Calculated properties

KTl2LuF6 (potassium thallium lutetium fluoride) in I4/m was studied in DFT-r2SCAN, where its hydrostatic pressure coefficient of the energy gap equals -16.8 meV/GPa, its calculated derivative of the band gap with respect to ln V equals 0.64 eV, its calculated volume deformation potential of the minimum direct band gap equals 0.30 eV and its bulk modulus (K) equals 38.2 GPa.
AgScP2O7 in C2 was studied in DFT-r2SCAN, where its E_f equals -2.5 eV atom⁻¹.
Within DFT-r2SCAN, CsSrNp2O7 (cesium strontium neptunium oxide) in P4/mmm is found to have an in-plane (ab) electron effective mass of 1.8 m₀.
Within DFT-r2SCAN, intermetallic LaAg2Ga in Amm2 is found to have a number of electrons in occupied 5d states per La atom of 2.3, a band center ε_5d − EF of occupied La states of -2.39 eV, a number of electrons in occupied 4f states per La atom of 0.2, a band center ε_4f − EF of occupied La states of -1.85 eV, a number of electrons in occupied 4d states per Ag atom of 9.7 and a band center ε_4d − EF of occupied Ag states of -5.20 eV.
Within r2SCAN+rVV10, Tl3CmS3 in P21/m is found to have a distance to the convex hull of 0.0 meV atom⁻¹, a cohesive energy Ec of 4.03 eV atom⁻¹, a mass density of 7.77 g/cm^3, a M_tot of 0.00 μB per formula unit and a formation energy with SOC of -1.044 eV atom⁻¹.
intermetallic Sc4Co2Ru in R-3m was studied in DFT-r2SCAN, where its density of electronic states at εF equals 0.78 per eV per atom.
AuSn in Cmcm was studied in DFT-r2SCAN, where its calculated electronic band gap equals 0.0 eV. When AuSn (B8_1, P63/mmc) is measured, the band gap is 0 eV (a metal, no gap).
Within DFT-r2SCAN, LaSc2 in R-3m is found to have a closest Sc–Sc contact distance of 3.20 angstrom and a closest La–La contact distance of 3.45 angstrom.
Within r2SCAN + spin-orbit coupling, Bi2MoO6 (bismuth molybdenum oxide) in Pca2_1 is found to have a valence-band spin splitting of 0.00 meV and an energy separation of the spin-split conduction bands of 46 meV.
Within DFT-HSE06, Hf3Ni2Ge3 (hafnium nickel germanide) in Cmcm is found to have a calculated electronic band gap of 0.0 eV.
C9H11Br2NO5 in P-1 was studied in r2SCAN+rVV10, where its energy separation between the two highest valence bands equals 0.04 eV.
Within DFT-r2SCAN, CaMg4Sn5 in P4/mmm is found to have a calcium 3d density of states at the Fermi energy per eV per calcium atom of 0.36, a tin 5s density of states at the Fermi energy per eV per tin atom of 0.063 and a tin 5p density of states at the Fermi energy per eV per tin atom of 0.55.